At the HSE06 on r2SCAN geometries level, an In atom (bonded to 6 O; 2.87 Å from the defect) at interstitial H (charge +1; as a hydroxyl; nearest metals In at 2.5 Å, In at 2.7 Å, In at 2.8 Å, Zn at 2.8 Å and In at 2.9 Å) in amorphous multicomponent oxide with In, Ga and Zn cations in a mole ratio of 2:1:2 (remark: such values missed their lab check, which had only other elements; a learned potential made the glass; includes a lasting rearrangement of the glass) shows a ¹¹⁵In nuclear quadrupole coupling constant (C_Q) of 184 MHz.

At the DFT (r2SCAN) level, cleavage on the (100) plane of TiN (space group Fm-3m) (cut between atomic planes 2.12 Å apart, with Ti and N outermost on both sides) shows a rigid decohesion energy at an opening of 1.05 Å of 2.548 J/m^2, a rigid decohesion energy at an opening of 1.4 Å of 2.948 J/m^2, a rigid decohesion energy at an opening of 1.9 Å of 3.217 J/m^2, a rigid decohesion energy at an opening of 2.6 Å of 3.392 J/m^2, a rigid decohesion energy at an opening of 3.6 Å of 3.512 J/m^2 and an unrelaxed cleavage energy at full separation of 3.600 J/m^2.

According to HSE06 ΔSCF on r2SCAN+rVV10 geometries, a C atom (bonded to 2 H, C and Ga; one of 3 alike) of intact adsorbed GaEt3 on (101)-oriented α-cristobalite SiO2 with a single-silanol surface concentration of 4.9 × 10¹⁴ cm⁻² (coverage 0.61 × 10¹⁴ cm⁻²) (remark: not checked against measurements) has a core-level C 1s binding-energy shift (relative to C bonded to 2 H, C and Ga in gaseous GaEt3) of -0.66 eV.

According to transition-state theory on optB88-vdW//r2SCAN+rVV10, MoCl5 adsorbed on a full inhibitor layer of hexafluoroacetylacetone (enol) (bound by Hhfac → C5HO2F6* + ½ H2; 2.6 per nm²) on bare Mo(110) (1.54 nm² cell) (remark: not checked against measurements; the adsorbed precursor has a lower state, perhaps behind a barrier; with estimated vibrations) has a log10 of the rate coefficient for molecular desorption in s⁻¹ at 250 °C of 12.2.